DFT results

[NbO(H2PO4)(OH)2(H2O)2]⁰(aq), octahedral, singlet, ligand bound by 1 phosphoryl O, protonated at phosphoryl O ×2; ligand, in any protonation state: phosphate by ωB97M-V/SMD//B3LYP-D4 with 12 explicit outer waters -> total intrinsic atomic orbital (IAO) charge on the outer waters 0.24 e
InGaZnO4 (amorphous, quench rate = 270 K/ps), Zn atom (bonded to 4 O; 1.78 Å from the defect) at an O vacancy holding one H (charge +1; as H on metal; the missing O was bonded to 1 In and 2 Zn; nearest metals Zn at 1.8 Å, In at 2.2 Å, Zn at 2.3 Å, In at 2.8 Å and Ga at 3.1 Å) by LAK on r²SCAN geometries (remark: such values missed their lab check; a learned potential made the glass; includes a lasting rearrangement of the glass) -> electric quadrupole interaction constant C_Q(⁶⁷Zn) -20.3 MHz